DFT results

1. HfPdCu (I4mm): GGA-PBEsol elastic stiffness coefficient c13 121.2 GPa, elastic stiffness coefficient c33 310.0 GPa, elastic stiffness coefficient c44 68.23 GPa, Hill-averaged Poisson ratio 0.335
2. Pt3Ni5 (P4/mmm): GGA-PBEsol elastic stiffness coefficient c13 201.9 GPa, elastic stiffness coefficient c33 287.7 GPa, elastic stiffness coefficient c44 144.3 GPa, maximum site-projected spin moment 0.709 μB, Hill-averaged Poisson ratio 0.315, speed of sound (longitudinal, polycrystalline) 5.080 km s⁻¹
3. NiCuAl2 (R3m): GGA-PBEsol elastic stiffness coefficient c13 80.48 GPa, elastic stiffness coefficient c33 258.2 GPa, elastic stiffness coefficient c44 60.01 GPa, Hill-averaged Poisson ratio 0.312, speed of sound (longitudinal, polycrystalline) 5.936 km s⁻¹, aggregate shear-wave velocity VS 3.105 km s⁻¹
4. Sr3Fe2SnO9 (P-3m1): GGA-PBEsol elastic stiffness coefficient c13 69.19 GPa, elastic stiffness coefficient c33 248.3 GPa, elastic stiffness coefficient c44 82.99 GPa, maximum site-projected spin moment 2.883 μB, Hill-averaged Poisson ratio 0.231, speed of sound (longitudinal, polycrystalline) 6.352 km s⁻¹
5. BeZnTe2 (I-42d): GGA-PBEsol elastic stiffness coefficient c13 40.61 GPa, elastic stiffness coefficient c33 82.31 GPa, elastic stiffness coefficient c44 40.16 GPa, Hill-averaged Poisson ratio 0.261, speed of sound (longitudinal, polycrystalline) 4.192 km s⁻¹, aggregate shear-wave velocity VS 2.386 km s⁻¹
6. Fe3Co (P4/nmm): GGA-PBEsol elastic stiffness coefficient c13 158.7 GPa, elastic stiffness coefficient c33 282.8 GPa, elastic stiffness coefficient c44 131.1 GPa, maximum site-projected spin moment 2.622 μB, Hill-averaged Poisson ratio 0.291, speed of sound (longitudinal, polycrystalline) 6.285 km s⁻¹
7. Ba3FeNb2O9 (P-3m1): GGA-PBEsol elastic stiffness coefficient c13 95.05 GPa, elastic stiffness coefficient c33 277.6 GPa, elastic stiffness coefficient c44 74.30 GPa, maximum zone-centre phonon frequency ω_max of the modelled cell 735.2 cm⁻¹, maximum site-projected spin moment 3.588 μB, Hill-averaged Poisson ratio 0.279
8. tetragonal antiperovskite Li2HOCl: LDA elastic stiffness coefficient c13 28.76 GPa, elastic stiffness coefficient c33 36.10 GPa, elastic stiffness coefficient c44 24.12 GPa, Hill-averaged Poisson ratio 0.290
9. chalcopyrite ZnGeN2: GGA-PBEsol elastic stiffness coefficient c13 146.2 GPa, elastic stiffness coefficient c33 257.1 GPa, elastic stiffness coefficient c44 142.2 GPa, Hill-averaged Poisson ratio 0.271, speed of sound (longitudinal, polycrystalline) 7.165 km s⁻¹, aggregate shear-wave velocity VS 4.014 km s⁻¹
10. Fe4IrAl5 (P4/mmm): GGA-PBEsol elastic stiffness coefficient c13 147.9 GPa, elastic stiffness coefficient c33 308.3 GPa, elastic stiffness coefficient c44 148.3 GPa, maximum site-projected spin moment 0.771 μB, Hill-averaged Poisson ratio 0.256, speed of sound (longitudinal, polycrystalline) 6.814 km s⁻¹
11. HfWN (P3m1): GGA-PBEsol elastic stiffness coefficient c13 186.1 GPa, elastic stiffness coefficient c33 469.3 GPa, elastic stiffness coefficient c44 127.0 GPa, Hill-averaged Poisson ratio 0.278, speed of sound (longitudinal, polycrystalline) 5.342 km s⁻¹, aggregate shear-wave velocity VS 2.960 km s⁻¹
12. Ti5Fe4Rh (P4/mmm): r²SCAN (remark: doubtful) elastic stiffness coefficient c13 2.23 GPa, elastic stiffness coefficient c33 178.2 GPa, elastic stiffness coefficient c44 56.41 GPa, maximum site-projected spin moment 1.699 μB, Hill-averaged Poisson ratio 0.089, speed of sound (longitudinal, polycrystalline) 4.744 km s⁻¹
13. V3FePt12 (P4/mmm): GGA-PBEsol elastic stiffness coefficient c13 211.8 GPa, elastic stiffness coefficient c33 384.9 GPa, elastic stiffness coefficient c44 143.8 GPa, maximum site-projected spin moment 3.328 μB, Hill-averaged Poisson ratio 0.309
14. NbSeTe (R3m): rVV10 elastic stiffness coefficient c13 12.87 GPa, elastic stiffness coefficient c33 55.31 GPa, elastic stiffness coefficient c44 11.14 GPa, Hill-averaged Poisson ratio 0.270
15. Ir5CoAl4 (P4/mmm): GGA-PBEsol elastic stiffness coefficient c13 202.0 GPa, elastic stiffness coefficient c33 353.9 GPa, elastic stiffness coefficient c44 151.0 GPa, maximum site-projected spin moment 2.021 μB, Hill-averaged Poisson ratio 0.296, speed of sound (longitudinal, polycrystalline) 5.395 km s⁻¹
16. Fe2Ga3 (P-3m1): GGA-PBEsol elastic stiffness coefficient c13 41.89 GPa, elastic stiffness coefficient c33 312.2 GPa, elastic stiffness coefficient c44 54.45 GPa, maximum site-projected spin moment 1.957 μB, Hill-averaged Poisson ratio 0.284, speed of sound (longitudinal, polycrystalline) 5.223 km s⁻¹
17. Co7Cu (R-3m): GGA-PBEsol elastic stiffness coefficient c13 123.0 GPa, elastic stiffness coefficient c33 425.4 GPa, elastic stiffness coefficient c44 92.21 GPa, maximum site-projected spin moment 1.675 μB, Hill-averaged Poisson ratio 0.298
18. ZnSnSbBi (R3m): GGA-PBEsol elastic stiffness coefficient c13 25.96 GPa, elastic stiffness coefficient c33 65.21 GPa, elastic stiffness coefficient c44 15.32 GPa, Hill-averaged Poisson ratio 0.335, speed of sound (longitudinal, polycrystalline) 3.089 km s⁻¹, aggregate shear-wave velocity VS 1.538 km s⁻¹
19. BaBePH (P3m1): GGA-PBEsol elastic stiffness coefficient c13 37.04 GPa, elastic stiffness coefficient c33 108.8 GPa, elastic stiffness coefficient c44 55.36 GPa, Hill-averaged Poisson ratio 0.200, speed of sound (longitudinal, polycrystalline) 5.381 km s⁻¹, aggregate shear-wave velocity VS 3.296 km s⁻¹
20. PdNiCu2 (R-3m): GGA-PBEsol elastic stiffness coefficient c13 123.1 GPa, elastic stiffness coefficient c33 328.1 GPa, elastic stiffness coefficient c44 62.29 GPa, maximum site-projected spin moment 0.082 μB, Hill-averaged Poisson ratio 0.326, speed of sound (longitudinal, polycrystalline) 5.384 km s⁻¹
21. ordered BaS0.25Se0.75 (R-3m): GGA-PBEsol elastic stiffness coefficient c13 31.00 GPa, elastic stiffness coefficient c33 63.04 GPa, elastic stiffness coefficient c44 32.43 GPa, Hill-averaged Poisson ratio 0.263, speed of sound (longitudinal, polycrystalline) 3.837 km s⁻¹, aggregate shear-wave velocity VS 2.176 km s⁻¹
22. ordered GaP0.8As0.2 (I-4m2): GGA-PBEsol elastic stiffness coefficient c13 57.54 GPa, elastic stiffness coefficient c33 129.4 GPa, elastic stiffness coefficient c44 64.92 GPa, Hill-averaged Poisson ratio 0.240, calculated Vickers hardness (empirical relation) 7.710 GPa, speed of sound (longitudinal, polycrystalline) 5.812 km s⁻¹
23. MgAg2Cu (I4/mmm): GGA-PBEsol elastic stiffness coefficient c13 91.01 GPa, elastic stiffness coefficient c33 114.1 GPa, elastic stiffness coefficient c44 57.54 GPa, Hill-averaged Poisson ratio 0.352, speed of sound (longitudinal, polycrystalline) 4.247 km s⁻¹, aggregate shear-wave velocity VS 2.031 km s⁻¹
24. SrHOI (P6_3mc): GGA-PBEsol elastic stiffness coefficient c13 16.29 GPa, elastic stiffness coefficient c33 63.63 GPa, elastic stiffness coefficient c44 7.96 GPa, Hill-averaged Poisson ratio 0.324, speed of sound (longitudinal, polycrystalline) 3.436 km s⁻¹, aggregate shear-wave velocity VS 1.754 km s⁻¹